Calculations on thermal ALD of Rh on Rh(100) from Rh(acac)(CO)2, then HCOOH (doses: 10 Pa for 2 s then 100 Pa for 10 s, with 5 s purges, acac: acetylacetonate) with a mean-field microkinetic model on optB88-vdW//rev-vdW-DF2 (worse than guessing on published processes) (remark: this model missed its lab check; the model has no sink for the precursor's carbon, so any that stays limits growth; no sign that the precursor is stable; saturation is unsure, as dense layers rebuild the surface) yield a highest temperature of the ALD window (scanned from 50 to 400 °C) of 400 °C. With r2SCAN molecular dynamics, we obtain for the recoil ejection of H from the surface of H/Cu(111) at a coverage of 27.3 atoms/nm² (single trajectory, topmost H bonded to 3 Cu atoms of the slab and given 2.684 eV of kinetic energy along the outward normal, 0.66 nm² supercell, T = 0 K) (remark: may be off, as the trajectory didn't conserve energy well) a magnetic moment within the H's atomic spheres (at 2.45 fs) of 0.00 μB, a magnetic moment within the H's atomic spheres (at 5.42 fs) of 0.00 μB, a magnetic moment within the H's atomic spheres (at 9.63 fs) of 0.30 μB, a magnetic moment within the H's atomic spheres (at 15.15 fs) of 0.35 μB and a magnetic moment within the H's atomic spheres (at 21.57 fs) of 0.37 μB.